Simulation summary

[DD-RSH-CAM] cubic GaAl3P4 (gallium aluminum phosphide) (P-43m), S replacing P (S_{P}), atomically ordered alloy (remark: a further charge may be stable; this method missed its lab check): highest stable charge = 1 e, lowest stable charge = 0.00 e
[HSE] cubic MgZn7Se8 (magnesium zinc selenide) (F-43m), Pt replacing Zn (Pt_{Zn}), chemically ordered alloy, 4b site, 4 Se neighbors, mean bond length 2.47 Å: highest stable charge = 1 e
[HSE] As2Se3 (C2/m), I on Se's site, on the 4i site with 3 As neighbours at a mean 2.58 Å (remark: this method missed its lab check): highest stable charge = 1 e, lowest stable charge = -1 e